Calculated properties

Ag7Cr in I4/mmm was studied in r2SCAN (remark: not the ground state; doubtful), where its density of electronic states g(E) within roughly 0.4 eV on either side of the Fermi level equals 0.322 states/eV per atom. O9Sr3Ta2Ti in P-3m1 ([11-20] axis strained uniaxially by -1.6%) was studied in HSE06, where its density of electronic states g(E) within roughly 0.4 eV on either side of the Fermi level equals 0.193 states/eV per atom, its E_strained − E_unstrained equals 2.362 meV/atom and its uniaxial stress σ (positive in tension) equals -3.783 GPa.